Simulation summary

formula, space group, case, functional, remark, result
orthorhombic TaNbAsP, "Imm2, orthorhombic", "+3% biaxial strain in the (010) plane, other dimensions held", PET-OMat-S (machine-learned potential), -, "energy relative to the unstrained cell 34.74 meV/atom; mean in-plane stress, positive in tension 10.24 GPa"
trigonal K2As2SnS6, "P-3, trigonal", +1.5% uniaxial strain along [11-20], PET-OMat-S (machine-learned potential), -, "energy relative to the unstrained cell 0.995 meV/atom; uniaxial stress, positive in tension 0.795 GPa"
orthorhombic YFeCu, "Imma, orthorhombic", +2% biaxial strain in the (001) plane, CHGNet 0.3.0 (machine-learned potential), -, "energy relative to the unstrained cell 3.902 meV/atom; mean in-plane stress, positive in tension 1.759 GPa"
eta2-AlCu, -, -1.2% uniaxial strain along [001], PET-MAD-S 1.6 (machine-learned potential), -, "energy relative to the unstrained cell 0.972 meV/atom; uniaxial stress, positive in tension -1.893 GPa"
spinel Ni3O4, -, +3.6% shear strain between [001] and [110], CHGNet 0.3.0 (machine-learned potential), -, energy relative to the unstrained cell 0.317 meV/atom; shear stress 1.149 GPa
rhombohedral Sb2SSeTe, "R3m, rhombohedral", "+1.5% biaxial strain in the (0001) plane, other dimensions held", MACE-MPA-0+D3(BJ) (machine-learned potential), -, "energy relative to the unstrained cell 3.787 meV/atom; mean in-plane stress, positive in tension 1.461 GPa"
trigonal tellurium, "P3221, trigonal", -0.8% biaxial strain in the (0001) plane, PET-MAD-S 1.6+D3(BJ) (machine-learned potential), -, "energy relative to the unstrained cell 0.272 meV/atom; mean in-plane stress, positive in tension -0.158 GPa"
orthorhombic LiNbSO, "Pmm2, orthorhombic", -2.4% uniaxial strain along [100], MACE-MPA-0 (machine-learned potential), -, "energy relative to the unstrained cell 3.614 meV/atom; uniaxial stress, positive in tension -3.040 GPa"
rhombohedral CdZnS2, "R3m, rhombohedral", -0.8% uniaxial strain along [0001], Stillinger-Weber (force field), -, "energy relative to the unstrained cell 0.500 meV/atom; uniaxial stress, positive in tension -0.909 GPa"
rhombohedral In2Ga2Sb3P, "R3m, rhombohedral", +1.5% uniaxial strain along [11-20], DFT-LDA, doubtful: it includes the strain energy of another functional's geometry, energy relative to the unstrained cell 3.414 meV/atom
tetragonal GeScSbSe4, "I-4m2, tetragonal", -2.4% uniaxial strain along [001], DFT (r2SCAN), -, "energy relative to the unstrained cell 5.953 meV/atom; uniaxial stress, positive in tension -3.332 GPa"
rhombohedral InGa3P4, "R3m, rhombohedral", "+2.4% biaxial strain in the (11-20) plane, other dimensions held", GFN1-xTB (tight binding), -, "energy relative to the unstrained cell 13.44 meV/atom; mean in-plane stress, positive in tension 3.672 GPa"
trigonal MgZn3O4, "P3m1, trigonal", -1.2% biaxial strain in the (0001) plane, PET-OMAD-S (machine-learned potential), -, "energy relative to the unstrained cell 2.441 meV/atom; mean in-plane stress, positive in tension -2.710 GPa"
Fe4PtNi3, C2/m, +1% biaxial strain in the (001) plane, SevenNet-0 (machine-learned potential), -, "energy relative to the unstrained cell 1.289 meV/atom; mean in-plane stress, positive in tension 1.775 GPa"
hexagonal hafnium silicate, "P-6m2, hexagonal", "+2% biaxial strain in the (10-10) plane, other dimensions held", SevenNet-0 (machine-learned potential), -, "energy relative to the unstrained cell 13.70 meV/atom; mean in-plane stress, positive in tension 4.535 GPa"
triclinic silica, "P1, triclinic", -3.6% biaxial strain in the (001) plane, non-SCC DFTB (tight binding), -, "energy relative to the unstrained cell 7.209 meV/atom; mean in-plane stress, positive in tension -2.071 GPa"